Calculated properties

Q: What does r2SCAN give for LiInF4 (Pbcn, No. 60)?
A: The lattice thermal conductivity along a at 300 K by the Boltzmann equation in r2SCAN is 4.24 W/(m K), the lattice thermal conductivity along b at 300 K by the Boltzmann equation in r2SCAN is 1.78 W/(m K), the lattice thermal conductivity along c at 300 K by the Boltzmann equation in r2SCAN is 3.62 W/(m K), the free path beyond which half of the heat is carried at 300 K by the Boltzmann equation in r2SCAN is 15.4 nm, the mean lattice thermal conductivity with one isotope of each element at 300 K by the Boltzmann equation in r2SCAN is 3.23 W/(m K) and the share of the heat-carrying phonons' scattering that is by four-phonon collisions at 300 K by the Boltzmann equation in r2SCAN is 8.9 %.

In the lab, B6As (R-3m) shows a thermal conductivity of 1.2 W/(cm K), or 120 W/(m K) (rhombohedral) and a thermal conductivity of 1.2 W/(cm K), or 120 W/(m K) (single crystal, 298 K).
Q: What does r2SCAN give for B6As (R-3m)?
A: The lattice thermal conductivity along a at 300 K by the Boltzmann equation in r2SCAN is 147.90 W/(m K), the lattice thermal conductivity along b at 300 K by the Boltzmann equation in r2SCAN is 147.90 W/(m K), the lattice thermal conductivity along c at 300 K by the Boltzmann equation in r2SCAN is 121.77 W/(m K), the free path beyond which half of the heat is carried at 300 K by the Boltzmann equation in r2SCAN is 546.3 nm, the mean lattice thermal conductivity with one isotope of each element at 300 K by the Boltzmann equation in r2SCAN is 150.35 W/(m K) and the share of the heat-carrying phonons' scattering that is by four-phonon collisions at 300 K by the Boltzmann equation in r2SCAN is 1.0 %.

Task: estimate the r2SCAN result for In2AlN3 (Cmc21).
Answer: lattice thermal conductivity along a at 300 K by the Boltzmann equation in r2SCAN 44.94 W/(m K), lattice thermal conductivity along b at 300 K by the Boltzmann equation in r2SCAN 50.91 W/(m K), lattice thermal conductivity along c at 300 K by the Boltzmann equation in r2SCAN 52.73 W/(m K), free path beyond which half of the heat is carried at 300 K by the Boltzmann equation in r2SCAN 413.4 nm, mean lattice thermal conductivity with one isotope of each element at 300 K by the Boltzmann equation in r2SCAN 49.80 W/(m K) and share of the heat-carrying phonons' scattering that is by four-phonon collisions at 300 K by the Boltzmann equation in r2SCAN 4.2 %

Task: estimate the r2SCAN result for perovskite LaErO3.
Answer: lattice thermal conductivity along a at 300 K by the Boltzmann equation in r2SCAN 2.29 W/(m K), lattice thermal conductivity along b at 300 K by the Boltzmann equation in r2SCAN 2.18 W/(m K), lattice thermal conductivity along c at 300 K by the Boltzmann equation in r2SCAN 2.14 W/(m K), free path beyond which half of the heat is carried at 300 K by the Boltzmann equation in r2SCAN 24.5 nm, mean lattice thermal conductivity with one isotope of each element at 300 K by the Boltzmann equation in r2SCAN 2.21 W/(m K) and share of the heat-carrying phonons' scattering that is by four-phonon collisions at 300 K by the Boltzmann equation in r2SCAN 23.9 %

Q: What does r2SCAN give for ScAl3N4 (Cm, No. 8)?
A: The lattice thermal conductivity along a at 300 K by the Boltzmann equation in r2SCAN is 77.49 W/(m K), the lattice thermal conductivity along b at 300 K by the Boltzmann equation in r2SCAN is 108.78 W/(m K), the lattice thermal conductivity along c at 300 K by the Boltzmann equation in r2SCAN is 74.80 W/(m K), the free path beyond which half of the heat is carried at 300 K by the Boltzmann equation in r2SCAN is 134.6 nm, the mean lattice thermal conductivity with one isotope of each element at 300 K by the Boltzmann equation in r2SCAN is 86.44 W/(m K) and the share of the heat-carrying phonons' scattering that is by four-phonon collisions at 300 K by the Boltzmann equation in r2SCAN is 2.0 %.

Q: What does r2SCAN+rVV10 give for AgGaTeSe (Cc, No. 9)?
A: The lattice thermal conductivity along a at 300 K by the Boltzmann equation in r2SCAN is 0.95 W/(m K), the lattice thermal conductivity along b at 300 K by the Boltzmann equation in r2SCAN is 0.87 W/(m K), the lattice thermal conductivity along c at 300 K by the Boltzmann equation in r2SCAN is 0.95 W/(m K), the free path beyond which half of the heat is carried at 300 K by the Boltzmann equation in r2SCAN is 12.7 nm, the mean lattice thermal conductivity with one isotope of each element at 300 K by the Boltzmann equation in r2SCAN is 0.93 W/(m K) and the share of the heat-carrying phonons' scattering that is by four-phonon collisions at 300 K by the Boltzmann equation in r2SCAN is 25.7 %.

Task: estimate the r2SCAN+rVV10 result for In4Se3S (P6_3mc, No. 186).
Answer: lattice thermal conductivity along a at 300 K by the Boltzmann equation in r2SCAN 11.09 W/(m K), lattice thermal conductivity along b at 300 K by the Boltzmann equation in r2SCAN 11.09 W/(m K), lattice thermal conductivity along c at 300 K by the Boltzmann equation in r2SCAN 0.85 W/(m K), free path beyond which half of the heat is carried at 300 K by the Boltzmann equation in r2SCAN 77.2 nm, mean lattice thermal conductivity with one isotope of each element at 300 K by the Boltzmann equation in r2SCAN 7.82 W/(m K) and share of the heat-carrying phonons' scattering that is by four-phonon collisions at 300 K by the Boltzmann equation in r2SCAN 14.9 %

Q: What does r2SCAN give for spinel MgRh2O4?
A: The lattice thermal conductivity along a at 300 K by the Boltzmann equation in r2SCAN is 55.88 W/(m K), the lattice thermal conductivity along b at 300 K by the Boltzmann equation in r2SCAN is 55.88 W/(m K), the lattice thermal conductivity along c at 300 K by the Boltzmann equation in r2SCAN is 55.88 W/(m K), the free path beyond which half of the heat is carried at 300 K by the Boltzmann equation in r2SCAN is 205.8 nm, the mean lattice thermal conductivity with one isotope of each element at 300 K by the Boltzmann equation in r2SCAN is 56.18 W/(m K) and the share of the heat-carrying phonons' scattering that is by four-phonon collisions at 300 K by the Boltzmann equation in r2SCAN is 3.0 %.

Q: What does r2SCAN give for Ca2HgZnS4 (I-42m)?
A: The lattice thermal conductivity along a at 300 K by the Boltzmann equation in r2SCAN is 2.01 W/(m K), the lattice thermal conductivity along b at 300 K by the Boltzmann equation in r2SCAN is 2.01 W/(m K), the lattice thermal conductivity along c at 300 K by the Boltzmann equation in r2SCAN is 1.03 W/(m K), the free path beyond which half of the heat is carried at 300 K by the Boltzmann equation in r2SCAN is 7.5 nm, the mean lattice thermal conductivity with one isotope of each element at 300 K by the Boltzmann equation in r2SCAN is 1.69 W/(m K) and the share of the heat-carrying phonons' scattering that is by four-phonon collisions at 300 K by the Boltzmann equation in r2SCAN is 22.0 %.

Task: estimate the r2SCAN result for CaGd4O7 (P-1, No. 2) (remark: without scattering by spins).
Answer: lattice thermal conductivity along a at 300 K by the Boltzmann equation in r2SCAN 3.23 W/(m K), lattice thermal conductivity along b at 300 K by the Boltzmann equation in r2SCAN 2.61 W/(m K), lattice thermal conductivity along c at 300 K by the Boltzmann equation in r2SCAN 2.29 W/(m K), mean lattice thermal conductivity with one isotope of each element at 300 K by the Boltzmann equation in r2SCAN 2.71 W/(m K) and lattice thermal conductivity in its best direction at 300 K by the Boltzmann equation in r2SCAN 3.24 W/(m K)

Task: estimate the r2SCAN result for TiSn9O20 (C2/m, No. 12).
Answer: lattice thermal conductivity along a at 300 K by the Boltzmann equation in r2SCAN 26.11 W/(m K), lattice thermal conductivity along b at 300 K by the Boltzmann equation in r2SCAN 23.45 W/(m K), lattice thermal conductivity along c at 300 K by the Boltzmann equation in r2SCAN 21.71 W/(m K), free path beyond which half of the heat is carried at 300 K by the Boltzmann equation in r2SCAN 73.3 nm, mean lattice thermal conductivity with one isotope of each element at 300 K by the Boltzmann equation in r2SCAN 24.56 W/(m K) and share of the heat-carrying phonons' scattering that is by four-phonon collisions at 300 K by the Boltzmann equation in r2SCAN 3.5 %

Experimentally, AlF3 (phase not stated) has a thermal conductivity of 0.31 W/(m K) (cross-plane, 0.194-0.544 um film on sapphire).
Q: What does r2SCAN give for α-AlF3?
A: The lattice thermal conductivity along a at 300 K by the Boltzmann equation in r2SCAN is 18.22 W/(m K), the lattice thermal conductivity along b at 300 K by the Boltzmann equation in r2SCAN is 18.22 W/(m K), the lattice thermal conductivity along c at 300 K by the Boltzmann equation in r2SCAN is 25.60 W/(m K), the free path beyond which half of the heat is carried at 300 K by the Boltzmann equation in r2SCAN is 12.7 nm, the mean lattice thermal conductivity with one isotope of each element at 300 K by the Boltzmann equation in r2SCAN is 20.68 W/(m K) and the share of the heat-carrying phonons' scattering that is by four-phonon collisions at 300 K by the Boltzmann equation in r2SCAN is 6.9 %.